Computed values

Calculations on palladium(II) selenide in P4₂/m with r2SCAN yield a density of 7.68 g/cm³, a decomposition energy (negative if stable) of -23 meV/atom, a cohesive energy (E_coh) of 3.70 eV/atom and a total DOS at the Fermi energy of 0.05 per eV per atom. Experiment gives it a density of 7.8 g/cm³.
With r2SCAN, we obtain for Sr₂Cr₃As₂O₂ in I4/mmm a density of 5.57 g/cm³, a decomposition energy (negative if stable) of -28 meV/atom, a cohesive energy (E_coh) of 4.39 eV/atom and a total DOS at the Fermi energy of 0.37 per eV per atom.
With PBEsol, we obtain for tin tetraborate in Pmn2₁ a density of 4.46 g/cm³ and a decomposition energy (negative if stable) of -23 meV/atom. Experimentally, SnB4O7 (Pmn21) has a density of 4.44 g/cm³ (β, calculated from X-ray cell).
With r2SCAN, we obtain for CaY2BeO5 in Pna21 a density of 5.08 g/cm³, a decomposition energy (negative if stable) of 27 meV/atom and a cohesive energy (E_coh) of 6.65 eV/atom.